crystal & space group & theory & mean electron mass [electron masses] \\
\hline
Li$_2$PdO$_2$ & No. 71 & DFT-PBEsol & 0.84 \\